Computed values

compound & symmetry & functional & remark & result & measured \\
\hline
Pb$_2$SnNbO$_6$ & P4/mmm, #123 & DFT (PBEsol) & - & mass density 8.889 g/cc; average distance from each atom to its closest neighbor 2.184 Å; lattice parameter a 5.760 Å; c-axis length 4.065 Å; average distance from the Sn site to its 6 nearest neighbors 2.061 Å & - \\
PdAl & Pnma, #62 & DFT (r2SCAN) & - & mass density 7.713 g/cc; average distance from each atom to its closest neighbor 2.567 Å; lattice parameter a 4.991 Å; b 4.393 Å; c-axis length 5.240 Å; average distance from the Al site to its 8 nearest neighbors 2.680 Å & PdAl (rhombohedral, R-3): density = 7.75 g/cm³ (298 K, X-ray density, X-ray diffraction) \\
NiNbO$_4$ & P2/c, #13 & DFT (r2SCAN) & - & mass density 5.809 g/cc; average distance from each atom to its closest neighbor 1.888 Å; lattice parameter a 4.524 Å; b 5.434 Å; c-axis length 5.028 Å; angle between the a and c axes of the conventional cell 94.19 ° & - \\
HfWZr$_2$Si$_4$ & Pm, #6 & DFT (PBEsol) & - & mass density 8.425 g/cc; average distance from each atom to its closest neighbor 2.542 Å; lattice parameter a 5.139 Å; b 3.771 Å; c-axis length 6.685 Å; angle between the a and c axes of the conventional cell 91.12 ° & - \\
Mg & Im-3m & DFT (PBEsol) & - & mass density 1.799 g/cc; average distance from each atom to its closest neighbor 3.077 Å; lattice parameter a 3.553 Å; minimum Mg–neighbor distance d$_{min}$ 3.077 Å & Mg (P63/mmc): density = 1.74 g/cm³ (cast) \\
Fe2OF3 & Cmcm & DFT (PBE) & not the ground state & mass density 4.231 g/cc; average distance from each atom to its closest neighbor 2.002 Å; lattice parameter a 7.073 Å; b 6.640 Å; c-axis length 6.175 Å; minimum Fe–neighbor distance d$_{min}$ 1.898 Å & - \\
FePdB$_2$ & Pmc2$_1$, #26 & DFT (PBEsol) & - & mass density 8.556 g/cc; average distance from each atom to its closest neighbor 1.965 Å; lattice parameter a 3.067 Å; b 4.285 Å; c-axis length 5.430 Å; average distance from the Pd site to its 7 nearest neighbors 2.277 Å & - \\
W$_3$NbSSe$_7$ & P3m1, #156 & PBE+D3(BJ) & - & mass density 8.583 g/cc; average distance from each atom to its closest neighbor 2.529 Å; lattice parameter a 3.297 Å; c-axis length 25.27 Å; average distance from the Nb site to its 6 nearest neighbors 2.571 Å & - \\
ReTe$_2$ (rhenium ditelluride) & P$\bar{3}$m1, #164 & rVV10 & - & mass density 9.149 g/cc; average distance from each atom to its closest neighbor 2.748 Å; lattice parameter a 3.841 Å; c-axis length 6.270 Å; minimum Re–neighbor distance d$_{min}$ 2.748 Å & ReTe2 (orthorhombic, Pbca): density = 9.712 g/cm³ (X-ray density) \\
Pt$_3$As$_2$Se$_2$ & I2$_1$3, #199 & DFT (PBE) & - & mass density 10.76 g/cc; average distance from each atom to its closest neighbor 2.482 Å; lattice parameter a 8.200 Å; average distance from the As site to its 6 nearest neighbors 2.852 Å & - \\
FePt (iron platinum) & Pm$\bar{3}$m, #221 & DFT (PBEsol) & not the ground state & mass density 15.13 g/cc; average distance from each atom to its closest neighbor 2.615 Å; lattice parameter a 3.020 Å; average distance from the Fe site to its 8 nearest neighbors 2.615 Å & FePt (P4/mmm): density = 15.5 g/cm³ (equiatomic permanent-magnet alloy) \\
rhombohedral bismuth selenide & R$\bar{3}$m, #166 & PBE+D3(BJ) & - & mass density 7.749 g/cc; average distance from each atom to its closest neighbor 2.903 Å; lattice parameter a 4.140 Å; c-axis length 28.36 Å; average distance from the Se site to its first coordination shell 2.964 Å & density = 7.27 g/cm³ (solid at its melting point), a = 4.143, c = 28.676 Å (tetradymite, 298 K) \\
ZnO (zinc oxide) & P4/nmm, #129 & rVV10 & - & mass density 4.896 g/cc; average distance from each atom to its closest neighbor 2.028 Å; lattice parameter a 4.005 Å; c-axis length 3.442 Å; average distance from the Zn site to its 4 nearest neighbors 2.028 Å & ZnO (hexagonal (6mm), P63mc): density = 5.68 g/cm³ (single crystal) \\
MoAs (molybdenum monoarsenide) & P6$_3$/mmc, #194 & DFT (PBEsol) & - & mass density 8.955 g/cc; average distance from each atom to its closest neighbor 2.540 Å; lattice parameter a 3.302 Å; c-axis length 6.713 Å; average distance from the Mo site to its 8 nearest neighbors 2.730 Å & - \\
SnSeTe & P3m1 & PBE+D3(BJ) & - & mass density 6.580 g/cc; average distance from each atom to its closest neighbor 2.865 Å; lattice parameter a 4.058 Å; c-axis length 5.756 Å; average distance from the Sn site to its 6 nearest neighbors 2.886 Å & - \\
Ge$_2$HfZrO$_6$ & P4/mmm, #123 & DFT (PBE) & - & mass density 6.095 g/cc; average distance from each atom to its closest neighbor 2.221 Å; lattice parameter a 4.113 Å; c-axis length 8.229 Å; average distance from the Zr site to its 6 nearest neighbors 2.061 Å & - \\
PbSi$_5$N$_8$ & R$\bar{3}$m, #166 & DFT (PBEsol) & - & mass density 5.800 g/cc; average distance from each atom to its closest neighbor 1.856 Å; lattice parameter a 5.652 Å; c-axis length 14.27 Å; average distance from the Pb site to its 6 nearest neighbors 2.136 Å & - \\
HfZr3O8 & Pmmm & DFT (PBE) & - & mass density 6.182 g/cc; average distance from each atom to its closest neighbor 2.108 Å; lattice parameter a 3.256 Å; b 6.914 Å; c-axis length 6.922 Å; average distance from the Zr site to its 6 nearest neighbors 2.115 Å & - \\
As2O2Te & R3m & rev-vdW-DF2 & - & mass density 6.022 g/cc; average distance from each atom to its closest neighbor 2.372 Å; lattice parameter a 3.494 Å; c-axis length 24.21 Å; average distance from the As site to its 3 nearest neighbors 2.291 Å & - \\
AgP$_2$SbSe$_6$ & C2, #5 & PBE+D3(BJ) & - & mass density 5.085 g/cc; average distance from each atom to its closest neighbor 2.330 Å; lattice parameter a 6.524 Å; b 11.48 Å; c-axis length 6.996 Å; angle between the a and c axes of the conventional cell 107.4 ° & - \\
ZrSi (zirconium monosilicide) & Cmmm, #65 & DFT (r2SCAN) & - & mass density 5.417 g/cc; average distance from each atom to its closest neighbor 2.729 Å; lattice parameter a 3.920 Å; b 4.914 Å; c-axis length 3.797 Å; average distance from the Zr site to its 4 nearest neighbors 2.729 Å & ZrSi (phase not stated): density = 5.56 g/cm³ (X-ray) \\
ZnSnN$_2$ (zinc tin nitride) & P3m1, #156 & DFT (r2SCAN) & - & mass density 6.461 g/cc; average distance from each atom to its closest neighbor 2.044 Å; lattice parameter a 3.391 Å; c-axis length 5.473 Å; minimum Sn–neighbor distance d$_{min}$ 2.020 Å & - \\
Cu$_2$AuSn & F$\bar{4}$3m, #216 & DFT (PBEsol) & - & mass density 11.69 g/cc; average distance from each atom to its closest neighbor 2.733 Å; lattice parameter a 6.313 Å; average distance from the Au site to its 8 nearest neighbors 2.733 Å & - \\
In$_2$BAl$_2$N$_5$ & R3m, #160 & DFT (PBE) & - & mass density 5.128 g/cc; average distance from each atom to its closest neighbor 1.845 Å; lattice parameter a 3.203 Å; c-axis length 39.84 Å; average distance from the B site to its 4 nearest neighbors 1.816 Å & - \\